{"compound": "amorphous InGaZnO4 of low density (4.75 g/cm³)", "system": "Zn atom (bonded to 4 O at 1.88 to 2.27 Å), defect-free, quenched sample 5", "method": "HSE06 on r2SCAN geometries", "remark": "such values missed their lab check; a learned potential made the glass", "QCC C_Q for Zn-67 [MHz]": -32.5}
{"compound": "amorphous In-Ga-Zn oxide (In:Ga:Zn = 1:3:2)", "system": "Zn atom (bonded to 4 O; 2.70 Å from the defect) at interstitial H (charge -1; as a hydroxyl; nearest metals Ga at 2.4 Å, Ga at 2.5 Å, Zn at 2.6 Å, Zn at 2.7 Å and In at 2.8 Å)", "method": "HSE06 on r2SCAN geometries", "remark": "such values missed their lab check; a learned potential made the glass; metals trap two of the electrons, and in HSE06 such forms are almost never as stable as charge +1", "QCC C_Q for Zn-67 [MHz]": -30.5}